{"formula": "amorphous InGaZnO4 (cooled at 3 K/ps)", "case": "interstitial H (charge 0; as H on metal; nearest metals Zn at 1.7 Å, Ga at 2.2 Å, Ga at 2.7 Å, In at 2.9 Å and Zn at 3.2 Å)", "xc": "r2SCAN", "remark": "not checked against measurements; a learned potential made the glass; this form is never the stable one in HSE06", "standard deviation of the whole ESR pattern from In, Ga and H hyperfine splittings [mT]": 15.5, "standard deviation of the whole ESR pattern from In, Ga and H hyperfine splittings (without the nucleus that adds most) [mT]": 5.8, "participation ratio of the spin (as a share of a cell of about 170 atoms)": 0.035}
{"formula": "a-InZnO (In:Zn = 1:2)", "case": "O vacancy holding two H (charge +1; as two H on metals; the missing O was bonded to 1 In and 3 Zn; nearest metals Zn at 1.7 Å, In at 1.9 Å, Zn at 2.2 Å, Zn at 2.7 Å and In at 3.2 Å)", "xc": "LAK on r2SCAN geometries", "remark": "not checked against measurements; a learned potential made the glass; this form is never the stable one in HSE06", "standard deviation of the whole ESR pattern from In, Ga and H hyperfine splittings [mT]": 21.7, "standard deviation of the whole ESR pattern from In, Ga and H hyperfine splittings (without the nucleus that adds most) [mT]": 12.1, "participation ratio of the spin (as a share of a cell of about 160 atoms)": 0.079}
{"formula": "amorphous Ga2O3", "case": "O vacancy (charge +1; the missing O was bonded to 2 Ga; nearest metals Ga at 1.7 Å, Ga at 1.9 Å, Ga at 3.0 Å, Ga at 3.5 Å and Ga at 3.6 Å)", "xc": "r2SCAN", "remark": "not checked against measurements; a learned potential made the glass; this form is never the stable one in HSE06", "standard deviation of the whole ESR pattern from In, Ga and H hyperfine splittings [mT]": 117.9, "standard deviation of the whole ESR pattern from In, Ga and H hyperfine splittings (without the nucleus that adds most) [mT]": 5.7, "participation ratio of the spin (as a share of a cell of about 180 atoms)": 0.025}
{"formula": "a-GaZnO (Ga:Zn = 1:1)", "case": "O vacancy (charge +1; the missing O was bonded to 1 Ga and 3 Zn; nearest metals Zn at 1.9 Å, Zn at 1.9 Å, Ga at 2.0 Å, Zn at 2.1 Å and Zn at 3.7 Å)", "xc": "HSE06 on r2SCAN geometries", "remark": "not checked against measurements; a learned potential made the glass; this form is never the stable one in HSE06", "standard deviation of the whole ESR pattern from In, Ga and H hyperfine splittings [mT]": 7.2, "standard deviation of the whole ESR pattern from In, Ga and H hyperfine splittings (without the nucleus that adds most) [mT]": 4.8, "participation ratio of the spin (as a share of a cell of about 160 atoms)": 0.078}
{"formula": "a-InGaO (In:Ga = 1:5)", "case": "O vacancy holding two H (charge +1; as two H on metals; the missing O was bonded to 1 In and 3 Ga; nearest metals Ga at 2.1 Å, Ga at 2.3 Å, In at 2.3 Å, Ga at 2.9 Å and In at 3.6 Å)", "xc": "r2SCAN", "remark": "not checked against measurements; a learned potential made the glass; the structure isn't a minimum in HSE06; this form is never the stable one in HSE06", "standard deviation of the whole ESR pattern from In, Ga and H hyperfine splittings [mT]": 23.0, "standard deviation of the whole ESR pattern from In, Ga and H hyperfine splittings (without the nucleus that adds most) [mT]": 8.1, "participation ratio of the spin (as a share of a cell of about 180 atoms)": 0.020}
{"formula": "a-GaZnO (Ga:Zn = 1:5)", "case": "interstitial H (charge 0; as H on metal; nearest metals Zn at 1.7 Å, Zn at 1.7 Å, Zn at 2.4 Å, Ga at 3.0 Å and Ga at 3.3 Å)", "xc": "r2SCAN", "remark": "not checked against measurements; a learned potential made the glass; this form is never the stable one in HSE06", "standard deviation of the whole ESR pattern from In, Ga and H hyperfine splittings [mT]": 10.2, "standard deviation of the whole ESR pattern from In, Ga and H hyperfine splittings (without the nucleus that adds most) [mT]": 1.3, "participation ratio of the spin (as a share of a cell of about 150 atoms)": 0.068}